Within DFT (PBEsol), NaCuS (F-43m) (remark: doubtful: the cell is unstable against strain in DFT) is found to have an elastic stiffness constant C11 of 99.50 GPa, an elastic stiffness constant C12 of 36.96 GPa and an elastic stiffness constant C44 of -98.61 GPa.
Na2SnSTe2 (P3m1) was studied in hybrid DFT (HSE06), where its elastic stiffness constant C11 equals 32.83 GPa, its elastic stiffness constant C12 equals 38.47 GPa, its elastic stiffness constant C13 equals 18.19 GPa, its elastic stiffness constant C33 equals 52.08 GPa and its elastic stiffness constant C44 equals 15.74 GPa.
ScZrSn (I4mm) was studied in PET-OMat-S (machine-learned potential) (remark: doubtful: the cell is unstable against strain in DFT), where its elastic stiffness constant C11 equals 76.50 GPa, its elastic stiffness constant C12 equals 107.9 GPa, its elastic stiffness constant C13 equals 64.75 GPa, its elastic stiffness constant C33 equals 113.9 GPa and its elastic stiffness constant C44 equals 52.39 GPa.
LiPbSb (F-43m) was studied in PET-MAD-S 1.6 (machine-learned potential) (remark: doubtful: the cell is unstable against strain in DFT), where its elastic stiffness constant C11 equals 29.16 GPa, its elastic stiffness constant C12 equals 31.98 GPa and its elastic stiffness constant C44 equals -3.84 GPa.